| Compound | Case | Method | Remark | Log10 of the net rate per site in s⁻¹, ignoring competing reactions (250 °C) | Log10 of the net rate per site in s⁻¹, ignoring competing reactions (400 °C) | Log10 of the net rate per site in s⁻¹, ignoring competing reactions (550 °C) |
|---|---|---|---|---|---|---|
| amorphous SiO2 with 4.1 OH per nm² | reaction [C2H3O2]* + MoOF4 → F* + [C2H3O2]MoOF3 at a full inhibitor layer of acetic acid (bound by AcOH + OH* → C2H3O2* + H2O; 3.4 per nm²), 1.45 nm² cell, gas at 10 Pa | transition-state theory on HSE06-D3(BJ)//r2SCAN+rVV10 | not checked against measurements; from a constrained structure, not a true saddle; one patch of a glass that a learned potential made; the slab has a lower form; with estimated vibrations | 1.5 | 1.0 | 0.7 |